bare monoclinic HfO2(-111), ordered monolayer of the carboxylic acid C7H5F9O2 (R-COOH → RCOO* + H*, R = 1H,1H,2H,2H-perfluorohexyl, H* on a surface anion) by optB88-vdW on rev-vdW-DF2 geometries (remark: this kind of calculation missed its lab check) → surface coverage giving the lowest energy per molecule, out of 2.29 and 3.44 2.29 molecules/nm²
amorphous ternary oxide containing gallium and zinc in a mole ratio of 1 to 2, O atom (bonded to 1 Ga and 3 Zn at 1.90 to 2.23 Å), defect-free, melt-quenched sample 6 by HSE06 on r2SCAN geometries (remark: such values missed their lab check; a learned potential made the glass) → oxygen-17 quadrupolar coupling C_Q -2.47 MHz
amorphous In-Ga oxide (In:Ga = 1:1), O atom (neighbours Ga at 1.88 Å (which has 4 O), In at 2.08 Å (4 O), In at 2.13 Å (4 O); 2.35 Å from the defect) at an O vacancy (charge 0; the missing O was bonded to 3 In and 1 Ga; nearest metals In at 1.6 Å, In at 2.0 Å, Ga at 2.4 Å, In at 2.4 Å and In at 3.7 Å), 1 eV broadening, energy scale calibrated to ZnO's measured peak by LAK with a full core hole on r2SCAN geometries (remark: such values missed their lab check; a learned potential made the glass) → O K-edge XANES onset energy at σ = 0.25 Mb 531.20 eV, center of gravity of the O K-edge absorption from 528 to 548 eV 538.31 eV, O K-edge XANES peak energy (peak 1 of 2) 533.0 eV, hν at the 2nd of 2 O K-edge absorption maxima 538.8 eV
interstitial carbon near the interfaces of SiO$_{2}$ with the two polar faces of 4H-SiC (model 3), 4.9 Å deep in amorphous SiO$_{2}$, counted from interface 1 (Si face (0001) of 4H-SiC), coordinated by 1 O and 1 Si at charge +2, by 1 O and 2 Si at charge -1 by HSE06 (remark: one site in one model; a metastable level; includes a wider rearrangement of the stack; the defect moves or rebonds away from this site; not converged with the cell's size; its depth differs with its charge; this method missed its lab check) → thermodynamic charge-state transition energy (+2/+1) measured from the valence band top of 4H-SiC 0.58 eV, depth of the +2/+1 charge transition level below the conduction band edge of 4H-SiC 2.55 eV, defect level (+2/+1) above E$_{V}$ of a-SiO$_{2}$ 3.24 eV, trap depth below the conduction band of amorphous SiO$_{2}$, +2/+1 transition 4.23 eV
amorphous Si2N2O with 1.7 NH2, 3.4 OH and 3.4 NH per nm², reaction NH2* + H2S → SH* + NH3 (surface group's replacement), 1.18 nm² cell by r2SCAN+rVV10 (remark: one patch of a glass that a learned potential made) → saddle-point distance R(H···N) of the bond formed in the reaction 1.04 angstrom, saddle-point distance R(Si···S) of the bond formed in the reaction 3.04 angstrom, saddle-point distance R(S···H) of the bond broken in the reaction 2.34 angstrom, saddle-point distance R(Si···N) of the bond broken in the reaction 1.84 angstrom
lone scandium atom on a free-standing one-layer 1T-ZrS$_{2}$ membrane with two S vacancies, one in each face and as near each other as possible by r2SCAN+rVV10 (remark: this method missed its lab check; includes a lasting relaxation of the sheet; the empty opening is metastable; a lower state that displaces an atom of the sheet isn't counted) → E$_{sheet}$ + E$_{free}$ atom − E$_{sheet}$+atom at the most stable site 4.71 eV, relative energy of the deepest site (zero: Sc atom in its bulk) -0.52 eV, energy of the lowest-energy site referenced to the adatom on the pristine sheet 0.11 eV
monoclinic-phase HfO$_{2}$(001) capacitor with Ti$_{3}$AlC(001) electrodes, Ti atom (bonded to 2 C at 2.19 to 2.21 Å, 3 Al at 2.64 to 2.93 Å and 1 Hf at 3.23 Å; bonded to the added C; in the electrode's outer plane) at C on O's site (1.5 Å outside the electrode's outer plane) in a stack by r2SCAN ΔSCF (remark: atoms' shifts narrowly missed their lab check; one small model of the interface; atoms move off their sites; the stack's own moments are left out) → Fermi-level-referenced Ti 2p3/2 binding energy (calibrated with one measured line) 454.40 eV, Ti 2p binding energy shift with respect to the average peak position within the electrode without the defect 0.23 eV
the reactant complex of the gas-phase reaction Hf(MeCp)2(CH3)2 + Si(OH)(CH3)(OSiH3)2 → Hf(OSi(CH3)(OSiH3)2)(MeCp)(CH3)2 + MeCpH, singlet; second reactant: a molecular model of a silanol beside a methyl; surface modeled: a low-k organosilicate; MeCpH: 1-methylcyclopentadiene by ωB97X-D3(BJ) → r_Hf–C (bond cleaved in the reaction) 2.50 angstrom, hafnium-carbon bond order from Mayer analysis for the bond that the reaction breaks 1.69, r_H–O (bond cleaved in the reaction) 0.97 angstrom, hydrogen-oxygen bond order from Mayer analysis for the bond that the reaction breaks 0.85, r(Hf–O) for the bond made in the reaction 3.97 angstrom, MBO of the Hf–O bond that forms in the reaction 0.02
Nb1 Si2 (space group P6$_{2}$22), Zn dissolved, element-rich limits at μ$_{i}$ = μ$_{i}$(pure element) or where a vacancy formation energy reaches zero, other compounds neglected by PBEsol on r2SCAN geometries (remark: not checked against measurements) → equilibrium activation energy for diffusion by the interstitial mechanism, relative to its most stable site (Nb-rich limit) 4.06 eV, equilibrium activation energy for diffusion by the interstitial mechanism, relative to its most stable site (Si-rich limit) 3.07 eV
amorphous ternary oxide containing gallium and zinc in a mole ratio of 1 to 5, O atom (bonded to 2 Ga and 1 Zn; 3.42 Å from the defect) at interstitial H (charge -1; as a hydroxyl; nearest metals Zn at 2.3 Å, Zn at 2.4 Å, Zn at 2.5 Å, Ga at 2.5 Å and Zn at 2.7 Å) by HSE06 on r2SCAN geometries (remark: such values missed their lab check; a learned potential made the glass; metals trap two of the electrons, and in HSE06 such forms are almost never as stable as charge +1; includes a lasting rearrangement of the glass) → oxygen-17 quadrupolar coupling C_Q 5.96 MHz
reaction chd* → cyclo[CH2CHCHCHCHCH]* + H* on Ru(0001) precovered with 2.5 acac per nm², 1.59 nm² cell, acac: acetylacetonate, chd: 1,3-cyclohexadiene by RPBE//rev-vdW-DF2 (remark: the clean surface's cell may differ in width) → E$_{TS}$(covered) − E$_{TS}$(clean), both relative to the gas phase 1.29 eV
BAs (space group F-43m), (111) surface, 19.3 Å slab, relaxed in the 1×1 cell, cut between atomic planes 2.07 Å apart, with B outermost on one side and As on the other, on the side cut with B outermost, for the outermost B atom by r2SCAN (remark: may depend on the slab's thickness) → outward displacement from the ideal bulk position -0.22 angstrom, lateral displacement relative to the bulk-terminated position 0.00 angstrom, Bader charge 0.22 e, closest B-As contact 1.999 angstrom, atomic magnetic moment 0.32 μB
H$_{3}$PO$_{4}$ + Ge(OH)$_{2}$(GeH$_{3}$)(OGeH$_{3}$) → P(O)(OH)$_{2}$(OGe(OH)$_{2}$(GeH$_{3}$)) + GeH$_{3}$(OH) in water, in pure water, 1 M undissociated molecules, continuum solvation only by LC-ωPBE-D3(BJ)/SMD//B3LYP-D4 (remark: checked against only a few measurements) → free energy of reaction ΔG$_{r}$ (T = 25 °C) -11.0 kJ/mol
AlN, layered hexagonal, buckling suppressed by constraint, cation-site dopants Mg (8.33%) and Zr (8.33%), epitaxial constraint: wurtzite-phase (0001), biaxial strain -2%, single quasirandom configuration, Al$_{40}$Mg$_{4}$Zr$_{4}$N$_{48}$ by r2SCAN+rVV10 → ECN(Al) 3.3, mean bond distance of Al to its bonded neighbours 1.791 angstrom, ECN(Mg) 3.7, mean bond distance of Mg to its bonded neighbours 1.940 angstrom, ECN(Zr) 3.9, mean bond distance of Zr to its bonded neighbours 1.990 angstrom
pristine GaN(10-10), surface Ga atom (bonded to 3 N, and to F of the adsorbate; 0.1 Å below the adsorbate-free surface's top heavy atom; Ga-N 1.83 to 1.93 Å, Ga-adsorbate F 2.04 Å) beside intact adsorbed SiF4, surface coverage 1.01 nm⁻² by r2SCAN on r2SCAN+rVV10 geometries (remark: partly dissociated, with a bond stretched by over 18%) → ground-state q$_{Bader}$(Ga) 1.66 e, Ga Bader charge (core-hole state, incl. hole charge) 1.98 e
cubic Y$_{2}$O$_{3}$ (space group Ia-3), manganese dopant on an yttrium site, Y site in a shell of 6 O, mean radius 2.28 Å, charge states 0 and -1 with net moments of 4 μB and 5 μB respectively by r2SCAN (remark: the carrier changes its orbital on the way; the host also self-traps holes; such barriers missed their lab check, and real ones can be far lower) → E$_{b}$ (Marcus), hole capture, q = -1 0.12 eV